Calculated properties

Task: estimate the LAK on r2SCAN geometries result for InGaZnO4 (R3m) with W on 6.25% of the Zn sites (7.7×10²⁰ cm⁻³) (crystal with Ga and Zn in separate layers, periodic array of neutral dopants, at the undoped r2SCAN lattice, site symmetry 3m, no spin-orbit coupling) (remark: not checked against measurements).
Answer: mean energy of the second-lowest majority-spin W d level in the conduction band (above the valence band edge) 4.57 eV, bottom of the second-lowest majority-spin W d level in the conduction band (above the valence band edge) 4.51 eV, top of the second-lowest majority-spin W d level in the conduction band (above the valence band edge) 4.62 eV, filling of the second-lowest majority-spin W d level in the conduction band 0.0 % and share on W of the second-lowest majority-spin W d level in the conduction band 59 %

Task: estimate the LAK on r2SCAN geometries result for W-substituted R3m InGaZnO4 (Zn-site fraction 4%, dopant density 4.9×10²⁰ cm⁻³) (Ga and Zn each in their own layers, supercell of neutral dopants, lattice constants from undoped r2SCAN, 3m dopant site, SOC not included) (remark: not checked against measurements).
Answer: mean energy of the second-lowest majority-spin W d level in the conduction band (above the valence band edge) 4.45 eV, bottom of the second-lowest majority-spin W d level in the conduction band (above the valence band edge) 4.41 eV, top of the second-lowest majority-spin W d level in the conduction band (above the valence band edge) 4.50 eV, filling of the second-lowest majority-spin W d level in the conduction band 0.0 % and share on W of the second-lowest majority-spin W d level in the conduction band 47 %